CrFeCoNi (space group Pm) | DFT (r2SCAN) | Drude plasma frequency: 3.32 eV | r.m.s. Fermi speed: 2.56 ×10⁵ m/s | product of resistivity and mean free path: 14.7 ×10⁻¹⁶ Ω m² | minimum plasma frequency: 3.06 eV | ωp,max: 3.71 eV | ρλ along the most favorable axis: 11.9 ×10⁻¹⁶ Ω m²
Ti2MnCo (space group P4/mmm) | DFT (r2SCAN) | Drude plasma frequency: 4.13 eV | r.m.s. Fermi speed: 4.58 ×10⁵ m/s | product of resistivity and mean free path: 14.5 ×10⁻¹⁶ Ω m² | minimum plasma frequency: 3.92 eV | ωp,max: 4.50 eV | ρλ along the most favorable axis: 12.2 ×10⁻¹⁶ Ω m²
Ti2Ta2C3 (space group C2/m) | DFT (r2SCAN) | Drude plasma frequency: 3.32 eV | r.m.s. Fermi speed: 4.19 ×10⁵ m/s | product of resistivity and mean free path: 20.1 ×10⁻¹⁶ Ω m² | minimum plasma frequency: 2.69 eV | ωp,max: 3.95 eV | ρλ along the most favorable axis: 15.0 ×10⁻¹⁶ Ω m²
Sc3ZnO (space group C2/m) | DFT (r2SCAN) | Drude plasma frequency: 2.23 eV | r.m.s. Fermi speed: 2.73 ×10⁵ m/s | product of resistivity and mean free path: 28.6 ×10⁻¹⁶ Ω m² | minimum plasma frequency: 1.41 eV | ωp,max: 2.79 eV | ρλ along the most favorable axis: 18.9 ×10⁻¹⁶ Ω m²
ScMg4In5 (space group P4/mmm) | DFT (r2SCAN) | Drude plasma frequency: 5.89 eV | r.m.s. Fermi speed: 8.87 ×10⁵ m/s | product of resistivity and mean free path: 13.8 ×10⁻¹⁶ Ω m² | minimum plasma frequency: 3.81 eV | ωp,max: 6.69 eV | ρλ along the most favorable axis: 11.2 ×10⁻¹⁶ Ω m²
Sr2Cu2Sn3 (space group Cmcm) | DFT (r2SCAN) | Drude plasma frequency: 3.29 eV | r.m.s. Fermi speed: 5.20 ×10⁵ m/s | product of resistivity and mean free path: 26.1 ×10⁻¹⁶ Ω m² | minimum plasma frequency: 2.26 eV | ωp,max: 3.95 eV | ρλ along the most favorable axis: 17.7 ×10⁻¹⁶ Ω m²
Sc5NiAu4 (space group P4/mmm) | DFT (r2SCAN) | Drude plasma frequency: 5.32 eV | r.m.s. Fermi speed: 5.84 ×10⁵ m/s | product of resistivity and mean free path: 10.5 ×10⁻¹⁶ Ω m² | minimum plasma frequency: 4.51 eV | ωp,max: 5.68 eV | ρλ along the most favorable axis: 9.14 ×10⁻¹⁶ Ω m²
SrIrSn2 (space group Cmcm) | DFT (r2SCAN) | Drude plasma frequency: 4.12 eV | r.m.s. Fermi speed: 6.07 ×10⁵ m/s | product of resistivity and mean free path: 18.7 ×10⁻¹⁶ Ω m² | minimum plasma frequency: 3.27 eV | ωp,max: 4.64 eV | ρλ along the most favorable axis: 15.6 ×10⁻¹⁶ Ω m²
SrIr2 (space group Fd-3m) | DFT (r2SCAN) | Drude plasma frequency: 3.62 eV | r.m.s. Fermi speed: 3.92 ×10⁵ m/s | product of resistivity and mean free path: 17.0 ×10⁻¹⁶ Ω m² | current spin polarization: 27 %
BaAgIn2Ga (space group I4mm) | DFT (r2SCAN) | Drude plasma frequency: 5.19 eV | r.m.s. Fermi speed: 8.55 ×10⁵ m/s | product of resistivity and mean free path: 16.0 ×10⁻¹⁶ Ω m² | minimum plasma frequency: 4.57 eV | ωp,max: 5.48 eV | ρλ along the most favorable axis: 14.2 ×10⁻¹⁶ Ω m²
ZrTi2Rh2In3 (space group Amm2) | DFT (r2SCAN) | Drude plasma frequency: 2.76 eV | r.m.s. Fermi speed: 3.88 ×10⁵ m/s | product of resistivity and mean free path: 27.1 ×10⁻¹⁶ Ω m² | minimum plasma frequency: 1.91 eV | ωp,max: 3.90 eV | ρλ along the most favorable axis: 14.7 ×10⁻¹⁶ Ω m²
B2 TiRh (space group Pm-3m) | DFT (r2SCAN) | Drude plasma frequency: 6.16 eV | r.m.s. Fermi speed: 3.98 ×10⁵ m/s | product of resistivity and mean free path: 5.45 ×10⁻¹⁶ Ω m²